## Ge solute atom at the Σ3 (112) symmetric tilt grain boundary about [1-10] in fcc Cu, most compressed Cu substitutional site, solute coverage 1/0.63 nm⁻²
DFT-r2SCAN results
remark: this method missed its lab check
E_seg relative to a substitutional site in bulk Cu (negative if bound): -0.04 eV

## h-boron nitride in No. 194, aluminum on the boron site next to nitrogen on the boron site, at the measured lattice, charge 0, atom: Al with 4 N at 1.75 to 2.08 Å, part of the defect
r²SCAN ΔSCF results
remark: such values missed their lab check, which had only other elements
Al 2p BE shift referenced to the aluminum-on-boron defect with charge 0: 0.17 eV
initial-state component of the Al 2p XPS chemical shift, referenced to aluminum substituting for boron in the 0 charge state: 0.21 eV
final-state relaxation contribution to the Al 2p BE shift (reference: Al on the B sublattice at charge 0): -0.04 eV

## In-Zn-O in the amorphous phase (In:Zn at. ratio 2:1), O atom (bonded to 2 In and 2 Zn; 3.58 Å from the defect) at interstitial H (charge +1; as a hydroxyl; nearest metals In at 2.7 Å, In at 2.8 Å, Zn at 2.8 Å, In at 2.9 Å and In at 3.1 Å)
DFT-r2SCAN results
remark: such values missed their lab check; a learned potential made the glass
¹⁷O quadrupolar coupling constant C_Q: -2.75 MHz
asymmetry parameter of the nuclear quadrupole interaction: 0.65

## alpha-aluminum oxide, scandium on the aluminum site, neutral charge state
HSE06 (partly with r²SCAN force constants) + T-matrix results
remark: not checked against measurements
minimum resonant phonon-scattering frequency, sharp or broad, from the phase shifts δ(ω): 7.3 THz

## bare NiSi (010) substrate (Pnma axes, b < a, c), O atom (bonded to C; one of 2 alike) of intact adsorbed CoCp(CO)2, areal coverage of 0.89 per square nanometer
RPBE ΔSCF on r²SCAN+rVV10 geometries results
remark: not checked against measurements; the thin slab distorts; the surface is metastable, as it has a lower form; partly dissociated, with a bond stretched by over 18%
ΔEB(O 1s) + Φ(adsorbate-free surface), relative to gaseous (C5H5)Co(CO)2, O bonded to C: -2.59 eV

## 2H-aluminum nitride, sulfur on the nitrogen site next to sulfur on the nitrogen site, charge -1, spin 1/2, about Cs symmetry, nucleus: Al with 4 N at 1.89 to 1.91 Å, 2.64 Å from the atom with the most spin, mean of 2 alike
DFT-HSE06 results
remark: the isotropic part lacks core polarization
smallest-magnitude principal value of the ²⁷Al hyperfine tensor: -3.33 MHz
principal ²⁷Al hyperfine coupling of second-largest magnitude: -3.40 MHz
²⁷Al principal hyperfine constant Aii (largest in magnitude): 24.0 MHz

## gaseous CF3Br, name: bromotrifluoromethane
G0W0@ωB97X-D3(BJ)//ωB97X-D3(BJ) results
remark: not checked against measurements
binding energy of occupied level 7, counted from the highest, with levels of like energy grouped: 21.1 eV
binding energy of occupied level 8, counted from the highest, with levels of like energy grouped: 23.8 eV
binding energy of occupied level 9, counted from the highest, with levels of like energy grouped: 26.8 eV
binding energy of occupied level 10, counted from the highest, with levels of like energy grouped: 39.1 eV

## transition state for the gas-phase protolysis reaction Sn(CH3)4 + CH3OH → Sn(CH3O)(CH3)3 + CH4, on the singlet potential energy surface
ωB97X-D3(BJ) results
bond-forming H···C distance: 1.45 Å
BO_Mayer(H–C) of the forming bond: 0.46

## added fluorine atom in amorphous Ta75Si25, averaged over structural models, excluding tunneling
r²SCAN + harmonic transition-state theory results
remark: not checked against measurements; a most stable site has a host atom moved to another place, and a lower one may have been missed; for H in metallic glasses such barriers are mostly above the measured ones; a learned potential made the glass; may be off by several orders of magnitude
base-10 logarithm of the diffusivity in m²/s at 25 °C: -34.5
base-10 logarithm of the diffusivity in m²/s at 100 °C: -28.9
base-10 logarithm of the diffusivity in m²/s at 400 °C: -19.0

## diamond cubic Si in Fd-3m, In on Si's site next to Se on Si's site, charge 0, spin 1/2, about C3v symmetry, nucleus: Si with 4 Si at 2.35 to 2.36 Å, 5.82 Å from the atom with the most spin, mean of 3 alike
r²SCAN on HSE06 geometries results
remark: probably depends on the cell's size; the isotropic part lacks core polarization
²⁹Si Fermi contact term: -16.7 MHz
silicon-29 dipolar hyperfine coupling constant (A∥ − A_iso)/2: -0.31 MHz

## cubic gallium antimonide, platinum on the gallium site
G0W0@r²SCAN + r²SCAN+rVV10 relaxation energies results
remark: an unsure finite-size correction; spin-orbit coupling matters here, and is left out; less sure for a partly filled d or f shell; a charge may not be stable; not converged with the cell's size; not checked against measurements
trap level Et − Ev (−/2−): 0.83 eV

## alpha-quartz silica in No. 154, phosphorus on the silicon site next to sulfur on the oxygen site, charge 0, spin 1/2, about C1 symmetry, nucleus: P with 3 O at 1.59 to 1.63 Å and 1 S at 2.23 Å, part of the defect and with the most spin
PBEsol on HSE06 geometries results
remark: this charge is never the stable one
local spin population from Voronoi analysis: 0.387 electrons

## sublimation 1/2 Zn2(C9H18NO)2(Et)2(s) → ZnC11H23NO(g) (C9H18NO has SMILES CC1(C)CCCC(C)(C)N1[O-]), molecular crystal, space group P-1, Z = 1 per primitive cell, ordered model of a disordered crystal
r²SCAN-D4//rev-vdW-DF2 results
remark: the same calculation in rev-vdW-DF2 missed its lab check on differences between like compounds
sublimation energy at 0 K without ZPE: 124.3 kJ/mol
sublimation enthalpy ΔH_sub at 298 K: 120.9 kJ/mol

## silicon-doped monoclinic Hf0.5Zr0.5O2, S.G. P21/c, 3.12% cation-site doping, 3.12% of O sites vacant and uncompensated, no applied stress, one SQS realization with cell contents Zr16Hf15SiO62
HSE06 on r²SCAN+rVV10 geometries results
remark: not checked against measurements
shift of the highest occupied level from its position in the polar Pca2_1 phase, using anion alignment: 0.32 eV
conduction-band-minimum shift from the polar Pca21 phase's value, anion-aligned: -0.36 eV

## Si–C scission (cluster: Si(OH)3-CH3, model for: low-k SiCOH, etchant: aq. F⁻), 1 additional explicit water molecule(s), etchant 1 mol/L, associative pathway
ωB97M-V/C-PCM//B3LYP-D4 results
remark: this method missed its lab check; with so few waters the separated reactants lie too high, so the etchant seems too reactive
ΔG(separated reactants → reactant complex) at 25 °C: -13.5 kJ/mol
activation free energy from the separated reactants to the first transition state (Si–F bond formation) at 25 °C: 18.6 kJ/mol
Gibbs energy of the addition intermediate at 25 °C measured from the isolated reactants: 10.1 kJ/mol
Gibbs free energy change from the separate reactants to transition state 2 (Si–C bond rupture with 2 H transfers) at 25 °C: 121.7 kJ/mol
relative free energy of the product complex (PC) at 25 °C, with the sum of the isolated reactants set to zero: -92.5 kJ/mol

## cuprite copper(I) oxide, nitrogen on the oxygen site next to a hydrogen interstitial, charge 0, Cs symmetry, local vibrational mode: the 3rd highest of 5, a bend or wag of H across its bond to N
DFT-r2SCAN results
remark: the structure may be metastable in r2SCAN
wave number within the harmonic approximation: 806 cm-1
localised-mode wavenumber in the harmonic approximation for ¹⁵N rather than ¹⁴N on the defect's N site: 797 cm-1

## bond scission in SiH3CH3* giving CH3* and SiH3* on the Si-terminated (110) facet of Mo3Si bearing 8.9 Si adatoms per nm², 1.35 nm² of surface per periodic cell
harmonic transition-state theory on RPBE//rev-vdW-DF2 results
remark: the surface itself rearranges
log10 kb (s⁻¹ per site, unit coverages) at 300 °C: -11.3
base-10 logarithm of the reactive sticking coefficient at 300 °C: -20.5

## gaseous SbHBr, name: bromohydridoantimony
binary-encounter-Bethe (BEB) theory on G0W0 levels//ωB97X-D3(BJ) results
remark: not checked against measurements
incident electron energy at maximum ionization cross section: 54 eV

## diamond (carbon), substitutional gallium dopant, q = 0, S = 1/2, approximately C_3v symmetry
r²SCAN on HSE06 geometries results
summed spin population Σρ(C): 0.93 electrons
summed spin population Σρ(Ga): 0.07 electrons

## zinc-blende ZnSe in No. 216, indium on the zinc site next to lithium on the zinc site, charge 0, Cs symmetry, local vibrational mode: the 2nd highest of 3
DFT-r2SCAN results
wave number within the harmonic approximation: 399 cm-1
vibrational wavenumber in the harmonic approximation using a cell with 64 sites and a single k point: 412 cm-1
harmonic vibrational wavenumber after ⁷Li → ⁶Li substitution of the defect Li atom: 429 cm-1

## hydroxylated (001)-oriented monoclinic ZrO2 surface with 7.5 × 10¹⁴ bridging OH/cm², band of the bend of OH bonded to Mo and two Zr (the lower in wavenumber of 2 such; one mode per cell) at the reacting site after the step O-H* + MoO2Cl2 → O-MoO2Cl* + HCl, cell covering 1.1 square nanometres
r²SCAN+rVV10 results
remark: the product may have lower forms; less sure, as it couples to atoms that were held
portion of the band attributable to the stated motion: 80 %

## Mo(110) with no preadsorbed species, band of the Mo-F stretch of F bonded to Mo and W (mixed with the W-F stretch of F bonded to Mo and W; 2 modes per cell) at the reacting site after the step WF4* → WF3* + F* (earlier: WF6 dissociates at its bond to F, then the fragment gives F to the face), cell covering 1.1 square nanometres
r²SCAN+rVV10 results
remark: such values missed their lab check in r2SCAN+rVV10; the product may have lower forms
intensity-weighted band center in the harmonic approximation: 358 cm-1

## unsupported (100) slab of rutile TiO2 (space group P42/mnm) containing 6 cation layers, 2×2 surface cell, 54 Å², top and bottom faces each with 1 substitutions of 2 Cl for one O
LDA on r²SCAN+rVV10 geometries results
remark: not checked against measurements
surface energy σ (mean of both faces, relative to the crystal and free HCl and H2O at 0 K): 0.79 J/m^2
reaction energy ΔEr of the pristine film with HCl, releasing H2O, per O replaced by 2 Cl (negative if favourable): -0.948 eV
magnitude of the vacuum-level step across the film: 0.02 eV

## Sn at the Σ9 (114)[1-10] symmetric tilt grain boundary in fcc Rh, substituting for Rh, 0.82 solute atoms per nm²
r²SCAN + Landauer transport results
remark: this method missed its lab check on pure metals' clean boundaries; may not be converged
additional specific resistance due to the solute: 0.049 fΩ m²
area-specific resistance: 0.458 fΩ m²
1 − T̄ (T̄ = mean electron transmission probability): 52.1 %
Landauer G/A: 1.137 ×10¹⁵ S/m²